Computed values

Al₀.₇₅Sc₀.₂₅N (wurtzite), Zr content 6.25% of cation sites, compensating cation vacancies 2.08% of cation sites, (0001) film, biaxial strain ε = -2%, one quasi-random cation arrangement in an Al₃₂Sc₁₂Zr₃N₄₈ cell by LDA (remark: the same calculation in r2SCAN+rVV10 missed its lab check) => thickness-extensional coupling factor squared, k_t² 18.0 %
Zn₀.₆₇Mg₀.₃₃O (wurtzite), Ce content 2.08% of cation sites, compensating cation vacancies 2.08% of cation sites, fully relaxed, single Zn₃₀Mg₁₆CeO₄₈ SQS by PBEsol (remark: not checked against measurements) => thickness-extensional coupling factor squared, k_t² 11.9 %
La-doped wurtzite AlN with La on 16.7% of cation sites, filling adjacent (0001) planes one after another, unstrained Al₄₀La₈N₄₈ supercell by HSE06 (remark: the same calculation in r2SCAN+rVV10 missed its lab check) => thickness-extensional coupling factor squared, k_t² 4.7 %
O-doped wurtzite GaN with O on 6.25% of anion sites and charge-compensating vacancies on 2.08% of cation sites, unstrained Ga₄₇N₄₅O₃ supercell by PBEsol (remark: not checked against measurements) => thickness-extensional coupling factor squared, k_t² 1.4 %
scandium-doped wurtzite AlN (25% of cation sites), fully relaxed, single Al₃₆Sc₁₂N₄₈ SQS by HSE06 (remark: the same calculation in r2SCAN+rVV10 missed its lab check) => thickness-extensional coupling factor squared, k_t² 16.6 %
Mg and Si co-doped wurtzite GaN (16.7% and 16.7% of cation sites, respectively), fully relaxed, single Ga₃₂Mg₈Si₈N₄₈ SQS by PBEsol (remark: not checked against measurements) => thickness-extensional coupling factor squared, k_t² 2.4 %
boron-doped wurtzite Al₀.₇₅Sc₀.₂₅N (2.08% of cation sites), fully relaxed, single Al₃₅Sc₁₂BN₄₈ SQS by PBEsol (remark: the same calculation in r2SCAN+rVV10 missed its lab check) => thickness-extensional coupling factor squared, k_t² 18.3 %
boron-doped wurtzite Ga₀.₇₅Sc₀.₂₅N (12.5% of cation sites), fully relaxed, single Ga₃₀Sc₁₂B₆N₄₈ SQS by HSE06 (remark: not checked against measurements) => thickness-extensional coupling factor squared, k_t² 12.1 %
Ga and Gd co-doped wurtzite AlN (16.7% and 16.7% of cation sites, respectively), fully relaxed, single Al₃₂Ga₈Gd₈N₄₈ SQS by r2SCAN (remark: the same calculation in r2SCAN+rVV10 missed its lab check) => thickness-extensional coupling factor squared, k_t² 6.3 %
wurtzite AlN with Zn on 16.7% of the cation sites and Hf on 16.7% of the cation sites, (0001) film at -3% biaxial strain, one quasi-random Al32Zn8Hf8N48 cell by LDA (remark: the same calculation in r2SCAN+rVV10 missed its lab check) => thickness-extensional coupling factor squared, k_t² 6.6 %
w-Al₀.₇₅Sc₀.₂₅N:(Zn,O) with Zn substituting 8.33% of cations and O substituting 8.33% of anions, fully relaxed, single Al₃₂Sc₁₂Zn₄N₄₄O₄ SQS by LDA (remark: the same calculation in r2SCAN+rVV10 missed its lab check) => thickness-extensional coupling factor squared, k_t² 20.8 %
Ca and Si co-doped wurtzite Al₀.₆₇Sc₀.₃₃N (2.08% and 2.08% of cation sites, respectively), fully relaxed, single Al₃₀Sc₁₆SiCaN₄₈ SQS by LDA (remark: the same calculation in r2SCAN+rVV10 missed its lab check) => thickness-extensional coupling factor squared, k_t² 25.5 %
Zn and Ti co-doped wurtzite AlN (12.5% and 12.5% of cation sites, respectively), fully relaxed, single Al₃₆Zn₆Ti₆N₄₈ SQS by r2SCAN+rVV10 (remark: this method missed its lab check) => thickness-extensional coupling factor squared, k_t² 8.7 %
gallium-doped wurtzite Al₀.₇₅Sc₀.₂₅N (16.7% of cation sites), (0001) film, biaxial strain ε = 0%, one quasi-random cation arrangement in an Al₂₈Sc₁₂Ga₈N₄₈ cell by r2SCAN+rVV10 (remark: this method missed its lab check) => thickness-extensional coupling factor squared, k_t² 12.9 %
B and Y co-doped wurtzite AlN (4.17% and 4.17% of cation sites, respectively), fully relaxed, single Al₄₄B₂Y₂N₄₈ SQS by LDA (remark: the same calculation in r2SCAN+rVV10 missed its lab check) => thickness-extensional coupling factor squared, k_t² 8.2 %
AlN (wurtzite), Hf content 18.8% of cation sites, compensating cation vacancies 6.25% of cation sites, fully relaxed, single Al₃₆Hf₉N₄₈ SQS by r2SCAN (remark: the same calculation in r2SCAN+rVV10 missed its lab check) => thickness-extensional coupling factor squared, k_t² 21.2 %